Simulation summary

formula & space group & case & method & remark & result \\
\hline
zinc monoxide & - & V_Zn–Ga_Zn, charge 0, spin 1/2, about C1 symmetry, nucleus: O with 3 Zn at 2.00 to 2.01 Å, with the most spin & HSE06 & - & ¹⁷O hyperfine coupling (Axx + Ayy + Azz)/3 -55.4 MHz; oxygen-17 anisotropic hyperfine constant b, defined by A∥ = a + 2b -126 MHz; electric quadrupole interaction constant eQV_zz/h of O-17 -13.2 MHz; asymmetry of the EFG tensor 0.01; Voronoi spin population of the atom 0.857 electrons; net s-electron spin within the atom's projector augmented-wave sphere 0.013 electrons \\
the gas-phase reaction AlH2(dmap) → AlH(CH3N(CH2)CH2CH(CH3)O) + H2 & - & dmap: 1-dimethylamino-2-propoxide & optB88-vdW//PBE0-D3(BJ) & the same calculation in ωB97M-V missed its lab check on main-group barriers & activation enthalpy at 298 K (one step) 205.9 kJ mol⁻¹ \\
bixbyite diindium trioxide & Ia-3, #206 & Mg_In center, C2-symmetric In site, charge -1, no free-carrier scattering, 1e20 defects/cm³ & PBEsol (partly with r2SCAN force constants) + T-matrix and Boltzmann transport & the same calculation in r2SCAN missed its lab check on dopants that give free carriers & mean rate of pure mass-difference scattering of phonons by defects at 0.5 THz 0.010 ns⁻¹; mean rate of pure mass-difference scattering of phonons by defects at 1 THz 0.15 ns⁻¹; mean rate of pure mass-difference scattering of phonons by defects at 1.5 THz 0.73 ns⁻¹; mean rate of pure mass-difference scattering of phonons by defects at 2 THz 2.1 ns⁻¹; mean rate of pure mass-difference scattering of phonons by defects at 3 THz 9.6 ns⁻¹; mean rate of pure mass-difference scattering of phonons by defects at 4 THz 32 ns⁻¹ \\
the reaction cyclo[CCH2CH2CH(O)CHCH2CH2CH]* → cyclo[CCH(O)CH2CH2CCHCH2CH2]* + H* on Rh(211) & - & - & harmonic transition-state theory on rev-vdW-DF2 & this method missed its lab check on barriers & log10 k_fwd (s⁻¹) at 200 °C 11.2; log10 k_fwd (s⁻¹) at 300 °C 11.6; log10 k_fwd (s⁻¹) at 400 °C 11.9; log10 of the reverse reaction rate per site in s⁻¹ at unit coverages and 300 °C 7.8 \\
dissociative electron attachment to gas-phase Sc(SH)3 forming SH⁻ and Sc(SH)2 & - & - & B2GP-PLYP-D3(BJ)//ωB97X-D3(BJ) & not checked against measurements & Eth (thermochemical, 0 K) 1.84 eV \\
the aqueous cleavage of the B-O bond of BF2-OSi(OH)3 (a cluster model of borosilicate glass) by water & - & 3 further explicit waters, in pure water, associative path & DLPNO-CCSD(T)/CBS//B3LYP-D4 plus ωB97M-V/SMD solvation & this method missed its lab check; no saddle was found, so a constrained structure stands in for it; in ωB97M-V/SMD it lies below a neighboring minimum, so is no barrier from that side & Gibbs energy of activation Δ‡G for TS1 measured from the isolated reactants (formation of the B-O bond, 25 °C) 10.2 kJ mol⁻¹ \\
cubic boron monoarsenide & - & Ni_B center, charge -1, 2 unpaired electrons, no free-carrier scattering, 1e20 defects/cm³ & HSE06 (partly with r2SCAN force constants) + T-matrix and Boltzmann transport & the same calculation in r2SCAN missed its lab check on dopants that give free carriers; leaves out scattering by the defect's spin or reorientation; from a small supercell, whose images affect the defect strongly; rough, as an atom is too loosely held to be harmonic & lattice thermal conductivity κL at 200 K 77.7 W/(m K); lattice thermal conductivity κL at 400 K 75.0 W/(m K); lattice thermal conductivity κL at 600 K 68.5 W/(m K) \\
reaction TiBr4(g) + SiH4(g) → Ti(SiH3)Br3(g) + HBr(g) & - & - & transition-state theory with Eckart tunneling on r2SCAN-D4//ωB97X-D3(BJ) & not checked against measurements & log₁₀[k∞(100 °C)/(cm³ molec⁻¹ s⁻¹)] -38.8; log₁₀[k∞(200 °C)/(cm³ molec⁻¹ s⁻¹)] -33.1; log₁₀[k∞(300 °C)/(cm³ molec⁻¹ s⁻¹)] -29.4; log₁₀[k∞(400 °C)/(cm³ molec⁻¹ s⁻¹)] -26.7 \\